First-principles data

wurtzite GaN with Ca on 4.17% of the cation sites and Ge on 4.17% of the cation sites (stress-free, one quasi-random Ga44Ca2Ge2N48 cell) was studied in r2SCAN+rVV10 (remark: not checked against measurements), where its open-circuit LA velocity along c, v_L^D equals 7.96 km s⁻¹.
ZnO (wurtzite), Zr content 2.08% of cation sites, compensating cation vacancies 2.08% of cation sites (fully relaxed, single Zn46ZrO48 SQS) was studied in PBEsol (remark: not checked against measurements), where its open-circuit LA velocity along c, v_L^D equals 6.07 km s⁻¹.